DFT results

RbPdCuF5 (Imma), neutral Pd antisite on the Cu site, 32-atom host supercell, chemical potentials taken from the elemental phases
functional: r²SCAN
remark: doubtful
formation energy: 1.14 eV

YPt2Ge (P63/mmc), neutral Pt vacancy, 32-atom host supercell, chemical potentials taken from the elemental phases
functional: GGA-PBEsol
formation energy: 1.56 eV

TiNbWN3 (P-6), neutral Ti vacancy, 36-atom host supercell, chemical potentials taken from the elemental phases
functional: r²SCAN+SOC
remark: doubtful: it includes the strain energy of another functional's geometry
formation energy: 4.97 eV

In2Ga2SnO8 (C2/m), neutral O vacancy (next to 1 In and 2 Sn), 39-atom host supercell, chemical potentials taken from the elemental phases
functional: DFT-LDA
remark: doubtful: it includes the strain energy of another functional's geometry
formation energy: 4.29 eV

Ga3P2As (C2/m), neutral P vacancy (next to 1 As and 3 Ga), 36-atom host supercell, chemical potentials taken from the elemental phases
functional: PBEsol+D3
remark: doubtful: it includes the strain energy of another functional's geometry
formation energy: 2.32 eV

Sr3Zn8Ga3 (P-1), neutral Sr vacancy (next to 4 Ga and 12 Zn), 28-atom host supercell, chemical potentials taken from the elemental phases
functional: r²SCAN
formation energy: 2.14 eV

ordered Ge1.5Si3.5C (Cm), neutral Ge vacancy (next to 4 Si), 36-atom host supercell, chemical potentials taken from the elemental phases
functional: MS0
remark: doubtful: it includes the strain energy of another functional's geometry
formation energy: 2.70 eV

TiAl7 (Fm-3m), neutral O at an interstitial site, in the aluminum-rich limit, using a cell of 32 atoms
functional: SevenNet-0 (machine-learned potential)
formation energy: -3.46 eV